DFT results

non-crystalline In-Zn oxide of metal composition In:Zn = 2:1, Zn atom (bonded to 4 O; 3.51 Å from the defect) at an O vacancy holding one H (charge -1; as H on metal; the missing O was bonded to 3 In; nearest metals In at 1.7 Å, In at 1.9 Å, In at 2.2 Å, In at 3.3 Å and In at 3.7 Å) / HSE06 on r²SCAN geometries (remark: such values missed their lab check; a learned potential made the glass; it may ionize in a larger cell; metals trap two of the electrons, and in HSE06 such forms are almost never as stable as charge +1) / ⁶⁷Zn quadrupole coupling C_Q (eQV_zz/h) 19.8 MHz
gas-phase conversion of Si(OCH3)4 to SiBr(OCH3)3 via protonolysis by HBr with release of CH3OH / PBE0-D3(BJ)//ωB97X-D3(BJ) / heat of reaction ΔH at 298 K 9.0 kJ mol⁻¹